1. monoclinic YNb3O6 (C2/m): DFT-r2SCAN volume per atom 12.9 A^3/atom